Q: What does PBEsol ΔSCF on r2SCAN+rVV10 geometries give for an N atom (in C12H33HfN4; bonded to 2 C and Hf; one of 3 alike) of reacted Hf(NEtMe)4 (turned into C12H33HfN4 (with H from the slab, on O)) on amorphous SiO2 with 4.1 OH per nm² (coverage 0.69 per nm²) (remark: not checked against measurements; one small patch, and a learned potential made the glass; the surface is metastable, as it has a lower form; other products may be lower)?
A: The XPS chemical shift of N 1s referenced to N bonded to 2 C and one Hf in TEMAHf vapor is -0.67 eV.